Calculated properties

With r2SCAN+rVV10, we obtain for the reaction F* + H* → HF(g) (recombinative desorption) at the two atoms of one dimer (Si-F and Si-H) on otherwise Cl-covered Si(001)-2×1 (2.36 nm² cell) a change in slab dipole per cell along the outward normal from before to after the step, once any volatile product has left of 0.04 e Å.